According to DFT-PBEsol, the rubidium tin zinc telluride Rb2SnZn2Te4 (C2/m, monoclinic) (remark: without LO-TO splitting) has a maximum zone-center phonon frequency (no LO-TO splitting) of 193 cm-1.
At the DFT-r2SCAN level, Ba2GeO4 (Fddd, orthorhombic) (in the unit cell of Ba2SiO4) shows a total (electronic + ionic) dielectric constant of 9.